Simulation summary

When trigonal Sn$_{3}$Au$_{3}$NiIn$_{2}$ in P3m1 is calculated with LDA, the density of states within about 0.2 eV of the Fermi energy is 0.449 states/eV per atom.

We ran PBEsol on tetragonal Fe$_{3}$MnGd$_{4}$Si$_{4}$ in I$\bar{4}$2m and found that its total magnetic moment per atom is 2.54 μB per atom.

We ran PET-OMat-S (machine-learned potential) on cubic In$_{4}$Ir in Im$\bar{3}$m (remark: without LO-TO splitting) and found that its highest-frequency Γ mode without LO–TO splitting is 202 cm-1.

We ran PET-OMat-S (machine-learned potential) on tetragonal Al$_{8}$Cu$_{4}$Np in I4/mmm ((001) plane strained biaxially by +4.5%) and found that its volume per atom is 16.2 A^3/atom.

We ran r²SCAN+rVV10 on In2CaF4 in I4/mmm and found that its optical absorption threshold at 10 per micron is 2.187 eV, its spectral reflectance at 589 nm is 36.26 %, its refractive index at a wavelength of 589 nm is 4.025, its imaginary part of the refractive index at 589 nm is 0.104, its refractive index at a wavelength of 193 nm is 1.107 and its imaginary part of the refractive index at 193 nm is 1.080.

When rhombohedral Ni$_{4}$Co in R$\bar{3}$m (+2.4% uniaxial deformation along [0001]) is calculated with r²SCAN-L, the total magnetic moment per atom is 0.87 μB per atom.

We ran SevenNet-0+D3(BJ) (machine-learned potential) on trigonal Ga$_{6}$Te$_{2}$Se$_{3}$S in P3m1 and found that its elastic stiffness constant C$_{44}$ is 8.14 GPa and its Voigt-Reuss-Hill Poisson ratio ν$_{VRH}$ is 0.288.

When ZrCoSi in Pnma (+3% biaxial strain in the (100) plane) is calculated with HSE06, the volume per atom is 15.1 A^3/atom.